Calculated properties

compound  system  theory  remark  core-level W 4f7/2 binding energy (from the Fermi level, calibrated to one measured line) [eV]  core-level W 4f7/2 binding-energy shift (relative to the substrate's own line) [eV]  initial-state part of the W 4f7/2 shift (relative to the substrate's own line) [eV]  final-state (screening) part of the W 4f7/2 shift (relative to the substrate's own line) [eV]
bare W(110)  surface W atom (bonded to 10 W, and to Cl of the adsorbate; 0.1 Å above the adsorbate-free surface's top heavy atom; one of 2 alike) beside the adsorbed product of the step MoO2Cl2 → MoOCl2* + O*, coverage 0.88 per nm²  r²SCAN ΔSCF on r²SCAN+rVV10 geometries  its lab check passed, but had no case like this; the product may have lower forms  31.24  -0.15  0.00  -0.15